harmonic transition-state theory on optB88-vdW//rev-vdW-DF2 predicts that the elementary step MoCl2* → MoCl* + Cl* on C-covered Mo(110) with 5.3 preadsorbed C atoms per nm² (in-plane cell area 1.12 nm²) (remark: the same calculation in rev-vdW-DF2 missed its lab check on clean surfaces' barriers; the surface itself rearranges; the layer has a lower arrangement that the search missed; the layer rearranges into a higher form than its reference, and a lower one may exist) has a log10 of the forward rate coefficient in s⁻¹ at 200 °C of 9.4, a log10 of the forward rate coefficient in s⁻¹ at 300 °C of 9.9 and a log10 of the forward rate coefficient in s⁻¹ at 400 °C of 10.3.

harmonic transition-state theory on rev-vdW-DF2 predicts that the reaction Ru(C6H6)(chd)* → Ru(cyclo[CH2CHCHCHCHCH])(C6H6)* + H* on Ru(0001) precovered with 10.1 H per nm² (1.59 nm² cell, chd: 1,3-cyclohexadiene) (remark: this method missed its lab check on clean surfaces' barriers; the search may have missed a lower arrangement of the layer; may be too fast, as any rise to the separated fragments isn't counted) has a log10 of the forward rate coefficient in s⁻¹ at 200 °C of 1.5, a log10 of the forward rate coefficient in s⁻¹ at 300 °C of 3.4 and a log10 of the forward rate coefficient in s⁻¹ at 400 °C of 4.8.

harmonic transition-state theory on rev-vdW-DF2 gives the conversion of adsorbed RhH(CO)4 and adsorbed oxygen into adsorbed RhH(CO)3 and adsorbed CO2 on Rh(111) (remark: this method missed its lab check on barriers; a bond is so stretched that an adsorbate may be little more than its pieces; the barrier may be far too high, as the path may not begin at the reactant's lowest pose; only an estimate, as no saddle converged) a log10 of the forward rate coefficient in s⁻¹ per surface site at 200 °C, for unit coverages of the reactants of -1.7, a log10 of the forward rate coefficient in s⁻¹ per surface site at 300 °C, for unit coverages of the reactants of 0.9 and a log10 of the forward rate coefficient in s⁻¹ per surface site at 400 °C, for unit coverages of the reactants of 2.7.

harmonic transition-state theory on rev-vdW-DF2 gives the reaction cyclo[CCHCHCHCH]* → CHCHCHCHC* on Ir(211) (remark: this method missed its lab check on barriers) a log10 of the forward rate coefficient in s⁻¹ at 200 °C of 1.9, a log10 of the forward rate coefficient in s⁻¹ at 300 °C of 3.9, a log10 of the forward rate coefficient in s⁻¹ at 400 °C of 5.2 and a log10(k_−1/s⁻¹), reverse step, T = 300 °C of 1.8.

harmonic transition-state theory on optB88-vdW//rev-vdW-DF2 predicts that dissociation of adsorbed CH4 into CH3* and H* on Si-terminated C54 TiSi2(111) (remark: the same calculation in rev-vdW-DF2 missed its lab check on barriers) has a log10 of the forward rate coefficient in s⁻¹ at 200 °C of -4.6, a log10 of the forward rate coefficient in s⁻¹ at 300 °C of -2.2, a log10 of the forward rate coefficient in s⁻¹ at 400 °C of -0.4, a lg(k_rev/s⁻¹) at 300 °C, site-normalised, unit coverages of 2.1 and a log₁₀ of the surface reaction probability per collision from the gas phase at 300 °C of -13.2.

harmonic transition-state theory on RPBE//rev-vdW-DF2 gives Co(CO)4* → Co(CO)3* + CO* on Al/Co-terminated CoAl(110) (remark: it probably has a faster way to split; no saddle, as the path falls straight to the products) a log10 of the forward rate coefficient in s⁻¹ at 200 °C of 11.4, a log10 of the forward rate coefficient in s⁻¹ at 300 °C of 11.6, a log10 of the forward rate coefficient in s⁻¹ at 400 °C of 11.8, a lg(k_rev/s⁻¹) at 300 °C, site-normalised, unit coverages of 3.6 and a log₁₀ of the surface reaction probability per collision from the gas phase at 300 °C of 0.0.

harmonic transition-state theory on optB88-vdW//rev-vdW-DF2 predicts that the elementary step CH3CHCH2* → CH3CHCH* + H* at the Co/Si-terminated (100) surface of CoSi (remark: the same calculation in rev-vdW-DF2 missed its lab check on barriers) has a log10 of the forward rate coefficient in s⁻¹ at 200 °C of 2.4, a log10 of the forward rate coefficient in s⁻¹ at 300 °C of 4.2, a log10 of the forward rate coefficient in s⁻¹ at 400 °C of 5.4, a lg(k_rev/s⁻¹) at 300 °C, site-normalised, unit coverages of 4.6 and a log₁₀ of the surface reaction probability per collision from the gas phase at 300 °C of -2.4.

harmonic transition-state theory on optB88-vdW//rev-vdW-DF2 gives the reaction Ti(NH2)F* + H* → Ti(NH2)* + HF* on the N/Ti-terminated TiN(100) surface (remark: the same calculation in rev-vdW-DF2 missed its lab check on barriers; freeing the products takes more than this barrier; a much lower path may exist; a reactant or product has no intact minimum) a log10 of the forward rate coefficient in s⁻¹ per surface site at 200 °C, for unit coverages of the reactants of -16.1, a log10 of the forward rate coefficient in s⁻¹ per surface site at 300 °C, for unit coverages of the reactants of -11.0 and a log10 of the forward rate coefficient in s⁻¹ per surface site at 400 °C, for unit coverages of the reactants of -7.4.

harmonic transition-state theory on optB88-vdW//rev-vdW-DF2 gives the reaction Sc(cyclo[C(CH2)CHCHCHCH])(MeCp)* → Sc(MeCp)* + cyclo[C(CH2)CHCHCHCH]* on Al/Sc-terminated Al3Sc(111) (remark: the same calculation in rev-vdW-DF2 missed its lab check on barriers; DFT didn't follow the whole path) a log10 of the forward rate coefficient in s⁻¹ at 200 °C of 5.4, a log10 of the forward rate coefficient in s⁻¹ at 300 °C of 6.7, a log10 of the forward rate coefficient in s⁻¹ at 400 °C of 7.6 and a lg(k_rev/s⁻¹) at 300 °C, site-normalised, unit coverages of 5.8.

harmonic transition-state theory on optB88-vdW//rev-vdW-DF2 gives the reaction SiN(CH3)2* → N(CH3)2* + Si* on Si-terminated hexagonal MoSi2(10-11) (remark: the same calculation in rev-vdW-DF2 missed its lab check on barriers) a log10 of the forward rate coefficient in s⁻¹ at 200 °C of 3.3, a log10 of the forward rate coefficient in s⁻¹ at 300 °C of 4.9, a log10 of the forward rate coefficient in s⁻¹ at 400 °C of 5.9 and a lg(k_rev/s⁻¹) at 300 °C, site-normalised, unit coverages of 6.2.

harmonic transition-state theory on RPBE//rev-vdW-DF2 predicts that the breakup of surface-bound SiCl2OC(CH3)(CHC(CH3)(O)) into surface-bound acac and SiCl2 fragments on the IrSi(011) slab terminated by silicon (bulk cell edges b < a < c) (acac: acetylacetonate) has a log10 of the forward rate coefficient in s⁻¹ at 200 °C of 3.7, a log10 of the forward rate coefficient in s⁻¹ at 300 °C of 5.3, a log10 of the forward rate coefficient in s⁻¹ at 400 °C of 6.5 and a lg(k_rev/s⁻¹) at 300 °C, site-normalised, unit coverages of 5.0.